{"formula": "single Pt atom adsorbed on Ta(110) at a biaxial strain of −1.5%", "xc": "r²SCAN+rVV10", "adatom–Ta bond length (shortest) at the lowest-barrier diffusion transition state [Å]": 2.48, "height above the topmost atom of the clean surface at the saddle point of the lowest-barrier hop [Å]": 1.92, "Bader charge at the saddle point of the lowest-barrier hop [e]": -1.02, "adatom spin moment magnitude (Hirshfeld) at the lowest-barrier hopping saddle point [μ_B]": 0.00}